Calculated properties

* Mg3S2Se [I-4m2]: DFT-PBEsol formation energy -1.34 eV per atom